{"compound": "B2CS", "space_group": "I-42d", "system": "C-site vacancy (V_{C})", "method": "DD-RSH-CAM", "remark": "further charges may be stable", "(2+/0) transition level above the valence band [eV]": 1.11, "(2+/0) transition level below the conduction band [eV]": 1.20, "(0/-) acceptor level above the valence band [eV]": 1.92, "(0/-) acceptor level below the conduction band [eV]": 0.39, "(-/2-) double acceptor level above the valence band [eV]": 2.21, "(-/2-) double acceptor level below the conduction band [eV]": 0.10}
{"compound": "Sr2TbAlSe5", "space_group": "Cmc2_1", "system": "Sr antisite on the Tb site (Sr_{Tb})", "method": "r2SCAN+rVV10 with HSE06 band edges", "remark": "further charges may be stable; 4f levels left out", "(0/-) acceptor level above the valence band [eV]": 0.38, "(0/-) acceptor level below the conduction band [eV]": 2.08}
{"compound": "Cs2Fe(SO4)2·6H2O(010)", "space_group": "P2_1/c", "system": "terminated by O over OH", "method": "r2SCAN+U", "vertical relaxation of surface oxygen (negative towards the centre of the slab) [Å]": -0.02}
{"compound": "Co5Ga(010)", "space_group": "C2/m", "system": "terminated by 2 Co over 2 Co and, on the other side, terminated by CoGa over 2 Co", "method": "r2SCAN", "mean surface excess energy per unit area [J/m2]": 2.19, "tensile surface stress averaged over both faces and all in-plane directions [N/m]": 1.9}
{"compound": "ordered PbZr0.5Ti0.5O3", "space_group": "I4mm", "system": "O-site vacancy (V_{O}), Wyckoff 2a (0, 0, 0.45), at the chemical potential limit that most favors the defect", "method": "r2SCAN with HSE06 band edges", "remark": "further charges may be stable", "ΔE_f(q = +2) with the Fermi energy at the VBM [eV]": -2.98, "ΔE_f(q = +1) with the Fermi energy at the VBM [eV]": 0.08, "ΔE_f(q = 0) with the Fermi energy at the VBM [eV]": 2.74}
{"compound": "ordered Hg0.25Cd0.75Cl2", "space_group": "R-3m", "system": "Y atom occupying a Cd lattice site (Y_{Cd})", "method": "r2SCAN+rVV10 with HSE06 band edges", "number of unpaired electrons in the +1 charge state": 0.00, "number of unpaired electrons in the 0 charge state": 1, "number of unpaired electrons in the -1 charge state": 0.00}
{"compound": "LaRh3Si2(110)", "space_group": "Imma", "system": "terminated by half a layer of Rh over Si", "method": "r2SCAN", "surface energy [J/m2]": 1.84}
{"compound": "CuIn0.35Al0.65Te2", "space_group": "I-42d", "system": "disordered solid solution", "method": "r2SCAN+rVV10", "volume [A^3/atom]": 28.0}
{"compound": "zinc-blende Si0.5Ge0.5", "system": "Si-site vacancy complexed with a B atom occupying a Si lattice site (V_{Si}–B_{Si}), long-range-ordered alloy", "method": "HSE06", "remark": "B_Si–v_Si(+1) can rearrange into a lower defect; B_Si–v_Si can rearrange into a lower defect", "(+/0) donor level above the valence band [eV]": 0.14, "(+/0) donor level below the conduction band [eV]": 0.95}
{"compound": "BaP2O6(001)", "space_group": "P2_1/c", "system": "terminated by O over P", "method": "r2SCAN", "surface energy [J/m2]": 0.47}
{"compound": "zinc-blende ZnSe", "space_group": "F-43m", "system": "Al on Zn's site next to Al on Zn's site", "method": "HSE06", "complex binding energy for (Al_{Zn}–Al_{Zn})[2+] formed from Al_{Zn}[+] + Al_{Zn}[+] (> 0 is attractive) [eV]": -0.41}
{"compound": "Zr3O", "space_group": "R-3c", "system": "neutral O-site vacancy (V_{O}), O-rich limit", "method": "r2SCAN", "ΔE_f [eV]": 6.11}
{"compound": "zinc-blende InP", "space_group": "F-43m", "system": "Se on P's site next to a vacancy of P", "method": "r2SCAN", "remark": "the host may rearrange around Se_P–v_P(0)", "metastable (+/0) donor level above the valence band [eV]": 0.41}
{"compound": "BaCuScSeS2(011)", "space_group": "Cmcm", "system": "terminated by Cu over SeS", "method": "r2SCAN", "height of occupied surface states above the valence-band maximum (VBM) [eV]": 0.44, "mean in-plane tensile surface stress [N/m]": 1.0}
{"compound": "antiperovskite Sc3AlC", "space_group": "Pm-3m", "system": "(111) surface, ending in half a plane of C over Sc3Al", "method": "r2SCAN", "electron work function [eV]": 4.32}
{"compound": "Sr2YTaO6", "space_group": "P2_1/c", "system": "Y antisite on the Sr site (Y_{Sr})", "method": "r2SCAN with HSE06 band edges", "remark": "further charges may be stable", "no-phonon line energy for hole trapping by the defect in charge state 0 [eV]": 4.94, "Franck–Condon shift for hole capture at charge 0 [eV]": 0.98, "mean phonon energy E_ph for capture of a hole by the 0 charge state [meV]": 77, "lower bound on the electron–phonon coupling strength (Huang–Rhys S) for hole capture at defect charge 0": 12.7, "classical activation energy for non-radiative capture of a hole by the defect with charge 0 [eV]": 3.97, "luminescence band maximum for radiative capture of a hole by the defect with charge 0 [eV]": 3.95}